r²SCAN on HSE06 geometries predicts that a complex of a carbon substitutional on silicon and an aluminum substitutional on silicon in alpha-quartz SiO2 (P3221, no. 154) (charge +1, spin 1, about C1 symmetry, nucleus: O with 1 Si at 1.60 Å and 1 Al at 1.68 Å, 5.17 Å from the atom with the most spin) (remark: in a test radical the isotropic part was over 25% off the all-electron value) has a ¹⁷O hyperfine coupling (A_xx + A_yy + A_zz)/3 of -5.96 MHz and an anisotropic part b of the ¹⁷O hyperfine interaction (A∥ = a_iso + 2b) of -9.41 MHz.
r²SCAN on HSE06 geometries predicts that an indium substitutional on hafnium in monoclinic HfO2 (charge 0, spin 1/2, about C1 symmetry, nucleus: O with 2 Hf at 2.03 to 2.08 Å and 1 In at 2.09 Å, 2.72 Å from the atom with the most spin) (remark: a lower, rearranged state exists; in a test radical the isotropic part was over 25% off the all-electron value) has a ¹⁷O hyperfine coupling (A_xx + A_yy + A_zz)/3 of -7.03 MHz and an anisotropic part b of the ¹⁷O hyperfine interaction (A∥ = a_iso + 2b) of -5.71 MHz.